Simulation summary

According to DFT (r2SCAN), ordered Cs0.5Rb0.5I0.5Br0.5 [No. 44] has an average high-frequency dielectric constant of 2.554 and a directionally averaged long-wavelength refractive index of 1.598.
At the DFT (r2SCAN) level, Sc5CuS8 [F-43m] shows a minimum optical phonon frequency ω_min at the Γ point (imaginary modes negative) of 97.52 cm⁻¹, a κl,avg (300 K) of 4.167 W/m-K and a direction-averaged lattice contribution to the thermal conductivity at room temperature with every element isotopically pure of 4.174 W/m-K.
At the DFT (r2SCAN) level, Sr9Te2Se [C2/m] shows a mass per unit volume of 3.233 g/cm^3, a mean nearest-neighbour (NN) spacing of 3.491 Å, an a of 7.722 Å, a b-axis length of 13.36 Å, a unit cell dimension c of 11.46 Å and a β (conventional cell) of 102.8 °.
At the MACE-MPA-0 (machine-learned potential) level, ordered Cs0.5K0.5LiO [No. 8] shows a Hill-averaged shear modulus GH of 8.69 GPa, a Young's modulus (Voigt–Reuss–Hill average) of 23.53 GPa, a Poisson's ratio (Hill) of 0.353, a polycrystalline longitudinal elastic wave velocity vl of 3.475 km s⁻¹, a S-wave velocity of the polycrystalline material of 1.655 km s⁻¹ and a Debye temperature derived from elastic moduli of 207.7 K.
According to PET-OMAD-S (machine-learned potential), cubic double perovskite barium zinc tungstate ((110) plane strained biaxially by +3.6%) has an E_strain of 24.51 meV/atom and a mean in-plane normal stress in the tension-positive convention of 7.780 GPa.
At the SevenNet-l3i5 (machine-learned potential) level, the titanium vanadium carbide TiVC [No. 109] (remark: doubtful: it relaxed to a cell whose proportions differ from the given one's by over 8%) shows a bulk modulus B0 of 181 GPa.
At the DFT (r2SCAN) level, CuRh3 intermetallic [No. 123] (lattice fixed to that of IrRh3) shows a bulk resistivity at room temperature of 8 μΩ-cm.
According to EAM (force field), MoCuAl intermetallic [No. 74] has a volume per atom of 15 Å^3/atom.
According to PET-OMat-S (machine-learned potential), Hf8Fe3Ni intermetallic [No. 89] (remark: without LO-TO splitting) has a top zone-centre optical mode of 258 cm⁻¹.
According to DFT (PBEsol), LaAuCu2 [R3m] has a bulk modulus B0 of 91 GPa.
According to hybrid DFT (HSE06), ZrPd2Mg [Fm-3m] has an average DOS within approximately ±0.2 eV of the Fermi level of 0.525 states/eV per atom.
According to Hartree-Fock, CsKAgSb [Ama2] has an ω_max(Γ) of the simulation cell of 161.1 cm⁻¹ and a mixing energy relative to K2AgSb and Cs2AgSb in the Cmcm structure of 24.13 meV/atom.
According to TM, the lanthanum magnesium nitride La3MgN [No. 123] (remark: doubtful: it includes the strain energy of another functional's geometry) has an E_f of -0.6 eV atom⁻¹.
At the PBEsol+D3(BJ)-ATM level, the cesium silver magnesium telluride CsAgMgTe2 [No. 119] (ε_[100] = +1.5%, uniaxial) shows a minimum optical phonon frequency ω_min at the Γ point (imaginary modes negative) of 49.94 cm⁻¹, an average high-frequency dielectric constant of 6.648 and a directionally averaged long-wavelength refractive index of 2.578.
According to TASK, the magnesium zinc tin oxide Mg2ZnSn3O6 [No. 42] (remark: doubtful) has a hole conductivity effective mass (directional harmonic mean) of 0.922 m_0.
According to MACE-MPA-0 (machine-learned potential), Ni7Au intermetallic [No. 225] has a bulk modulus B0 of 191 GPa.
According to PET-OMat-S (machine-learned potential), the hafnium scandium manganese germanide Hf2ScMn3Ge3 [No. 38] has a Hill-averaged shear modulus GH of 68.01 GPa, a Young's modulus (Voigt–Reuss–Hill average) of 171.1 GPa, an ω_max(Γ) of the simulation cell of 293.1 cm⁻¹, a mixing energy relative to ScMnGe and HfMnGe in the P-62m structure of 0.929 meV/atom, a Poisson's ratio (Hill) of 0.258 and a polycrystalline longitudinal elastic wave velocity vl of 4.816 km s⁻¹.
At the DD-RSH-CAM level, the beryllium cadmium zinc sulfide BeCd2ZnS4 [No. 160] (uniaxial strain ∥ [11-20]: +2.4%, transverse dimensions constant) shows a calculated energy band gap of 3.1 eV.
At the OFR2 level, the magnesium lanthanum copper phosphide MgLaCuP2 [No. 156] shows a calculated energy band gap of 0.6 eV.
According to PET-OMAD-S+D3(BJ) (machine-learned potential), Sb3GaSe3STe2 [Cm] has an E_f of -0.3 eV atom⁻¹.
At the hybrid DFT (HSE06) level, β-molybdenum digermanide [No. 139] (ε_[001] = -1.6%, uniaxial) (remark: without LO-TO splitting) shows a top zone-centre optical mode of 291 cm⁻¹.
According to DFT (PBEsol), TiCo5S6 [P-31m] has a volume per atom of 12 Å^3/atom.
According to GLLB-SC, Mg2SSe [P-4m2] has a calculated energy band gap of 5.4 eV.
At the DFT (r2SCAN) level, B2Al4P3As3 [P3m1] shows a me* of 0.19 m_0.